Simulation summary

With r2SCAN ΔSCF on r2SCAN+rVV10 geometries, we obtain for a surface Zr atom (bonded to 6 O, and to N of the adsorbate; 1.5 Å below the adsorbate-free surface's top heavy atom; one of 2 alike) beside the adsorbed product of the step O-H* + Ti(NMe2)4 → O-Ti(NMe2)3* + HNMe2 on hydroxylated monoclinic ZrO2(-111), with 4.5 bridging OH per nm² (coverage 0.75 per nm²) (remark: its lab check passed, but had no case like this; its calibration, in a metal, may not carry over; the product may have lower forms; less sure for a transition metal in a compound) a BE(Zr 3d5/2) relative to E_vac of the surface prior to adsorption (single-line experimental calibration) of 185.99 eV.